First-principles data

Formula	Symmetry	System	Method	Remark	Result
Cs₂MgSi	Cmcm	-	B3LYP	-	calculated band-gap energy 1.13 eV
Co₄HfSc₃	Pmmm	+1.5% biaxial (001) strain at constant perpendicular cell length	PBEsol	-	mean NN distance 2.665 Å; shortest Hf–neighbor distance in the first coordination shell 2.634 Å; first-shell Hf bond distance (max.) 2.713 Å
CdCu₂O₃	Pmmn	-	MACE-MPA-0 (machine-learned potential)	-	atomic volume 12.7 A^3/atom
BiLa₂Te	Pmmn	-	r2SCAN	-	mass density 7.160 g/cm³; mean NN distance 3.280 Å
ordered InAs₀.₈₇₅Sb₀.₁₂₅	P4̄m2	biaxially strained by +2.4% in the (001) plane	PBEsol	-	elastic strain energy 6.375 meV atom⁻¹; average in-plane stress (tensile positive) 1.504 GPa
Cu2Cr3SbSe8	R-3m	spins up-up-down	WC	-	net magnetization 0.19 Bohr magnetons per atom
Au₂Ba₂BiLuTe₆	C2/m	-	HISS+SOC	-	electron effective mass 0.32 m₀
K₄NiP₂	R3̄m	-	HSE06	not the ground state	calculated band-gap energy 1.63 eV
AsF₅Fr₂O	I4mm	-	LDA	-	elastic modulus C33 31.10 GPa; elastic modulus C44 7.03 GPa; Poisson's ratio (Voigt–Reuss–Hill average) 0.372; longitudinal wave velocity of the polycrystalline aggregate 2.336 km/s; transverse acoustic velocity vT in polycrystalline form 1.055 km/s; Debye temperature ΘD from the average sound velocity 131.2 K
Hf2Zr2CrN5	Immm	spins ferromagnetic	LDA	-	density of states within about 0.4 eV of the Fermi energy 0.358 states/eV per atom; spin polarization P close to the Fermi level 1.75 %; max. atomic spin moment ms 2.175 Bohr magnetons
Br₆CoPt	C2/m	AFM stacking of FM (001) layers	r2SCAN	-	net magnetization 0.00 Bohr magnetons per atom
As₂La₂Pd	P6₃/mmc	-	r2SCAN	-	atomic volume 25.4 A^3/atom